{"formula": "TaIrAl₂ intermetallic", "sg": "I4̄m2, no. 119", "case": "+2.4% uniaxial strain along [110]", "xc": "PBEsol", "lattice constant a [Å]": 3.909, "lattice constant c [Å]": 7.999, "density [g/cm³]": 11.61, "mean distance to the nearest neighbour [Å]": 2.729, "shortest distance from Al to its first shell of neighbours [Å]": 2.729, "longest distance from Al to its first shell of neighbours [Å]": 2.799}
{"formula": "TaSiC₂", "sg": "P3m1, no. 156", "xc": "PBE", "lattice constant a [Å]": 3.226, "lattice constant c [Å]": 16.48, "density [g/cm³]": 7.814, "mean distance to the nearest neighbour [Å]": 1.976, "shortest distance from Ta to its first shell of neighbours [Å]": 2.027, "longest distance from Ta to its first shell of neighbours [Å]": 2.170}
{"formula": "NbNO", "sg": "I41md", "case": "at 8 GPa", "xc": "PBE", "lattice constant a [Å]": 3.909, "lattice constant c [Å]": 10.05, "density [g/cm³]": 5.317, "mean distance to the nearest neighbour [Å]": 1.929, "shortest distance from O to its first shell of neighbours [Å]": 1.960, "longest distance from O to its first shell of neighbours [Å]": 1.960}
{"formula": "strontium zinc vanadium oxide Sr₆ZnV₂O₁₂", "sg": "C2/m, no. 12", "xc": "PBE+U", "lattice constant a [Å]": 16.65, "lattice constant b [Å]": 5.542, "lattice constant c [Å]": 6.892, "β of the conventional cell [°]": 113.7}